| crystal | symmetry | case | functional | remark | result |
|---|---|---|---|---|---|
| RbO<sub>8</sub> | P-1, no. 2 | substitutional barium impurity at the rubidium site (BaRb), dopant: Ba, 16.7% | rVV10 | - | cell parameter a 5.243 Å; b 5.269 Å; c lattice constant 5.490 Å; mean distance between the dopant and its 20 nearest neighbours 3.094 Å; relative change in volume per atom -0.792 % |
| Gd2S3-type yttrium oxide | - | (001) facet, 6.4 Å thick layer | r2SCAN | - | IP 7.55 eV |
| Ca4In2O | I41/amd | - | r2SCAN+D3(BJ) | - | formation enthalpy -1.32 eV/atom |
| ordered Mg<sub>0.5</sub>Zn<sub>0.5</sub>Te | Pnma, no. 62 | neutral vacancy on the tellurium sublattice (VTe) (next to 1 Mg and 3 Zn), supercell size: 32 atoms, reference: pure elements | PET-OMat-S+D3(BJ) (machine-learned potential) | - | ΔE<sub>f</sub> 2.68 eV |
| LaSc<sub>2</sub>Rh<sub>9</sub> | C2/m, no. 12 | - | N12 | - | near-Fermi-level density of states (DOS, window half-width ≈ 0.4 eV) 1.043 states/eV per atom |
| Cs<sub>2</sub>IrClBr<sub>5</sub> | I4mm, no. 107 | (100) facet, 7.4 Å thick layer | r2SCAN+D3(BJ)-ATM | - | net magnetic moment μ 0.11 μ_B/atom |
| Ti2WCo3Ge3 | Amm2 | - | r2SCAN | - | near-Fermi-level density of states (DOS, window half-width ≈ 0.2 eV) 0.560 states/eV per atom; spin polarization ratio near the Fermi energy -0.48 %; maximum local spin moment 0.950 Bohr magnetons |
| Ti<sub>2</sub>Pt<sub>3</sub>Ni<sub>3</sub> | Pmmm, no. 47 | - | WC | doubtful: the average over energy may be far from the value at the Fermi level itself, and can even change the other way | near-Fermi-level density of states (DOS, window half-width ≈ 0.4 eV) 0.587 states/eV per atom |
| BaAuAl<sub>6</sub> | P4/mmm, no. 123 | neutral vacancy on the aluminum sublattice (VAl) (5-fold site), supercell size: 32 atoms, reference: pure elements | SCAN+rVV10 | doubtful: it includes the strain energy of another functional's geometry | ΔE<sub>f</sub> 1.64 eV |
| Ba<sub>2</sub>CaMoO<sub>6</sub> | C2/m, no. 12 | (010) facet, 5.9 Å thick layer | SevenNet-l3i5 (machine-learned potential) | - | γ<sub>surf</sub> 0.77 J m⁻² |
| ordered Hf<sub>0.5</sub>Zr<sub>0.5</sub>Se<sub>1.5</sub>Te<sub>0.5</sub> | C2/m, no. 12 | two-dimensional structure, number of layers: 1 | HISS | - | calculated energy band gap 0.92 eV |
| BaLaPd<sub>2</sub>P<sub>2</sub> | P-3m1, no. 164 | - | MACE-MPA-0 (machine-learned potential) | without LO-TO splitting | highest optical phonon frequency at Γ 230 cm⁻¹ |